Calculated properties

Ti3Se (space group Cmcm); r2SCAN; density: 5.674 g/cm³; mean distance to the nearest neighbour: 2.589 Å; lattice constant a: 3.410 Å; lattice constant b: 9.534 Å; lattice constant c: 8.014 Å; mean distance from the Se site to its 9 nearest neighbours: 2.623 Å
AgAuCuSbTe4 (space group P222); r2SCAN; density: 7.602 g/cm³; mean distance to the nearest neighbour: 2.740 Å; lattice constant a: 5.926 Å; lattice constant b: 5.974 Å; lattice constant c: 6.174 Å; mean distance from the Sb site to its 10 nearest neighbours: 3.020 Å
barium zinc oxysulfide (space group P3m1); r2SCAN; density: 4.858 g/cm³; mean distance to the nearest neighbour: 2.188 Å; lattice constant a: 4.024 Å; lattice constant c: 6.112 Å; mean distance from the S site to its 3 nearest neighbours: 2.461 Å
Pb2Zn2S3Se (space group P3m1); HSE06; density: 5.404 g/cm³; mean distance to the nearest neighbour: 2.504 Å; lattice constant a: 4.005 Å; lattice constant c: 15.94 Å; mean distance from the Pb site to its 4 nearest neighbours: 2.887 Å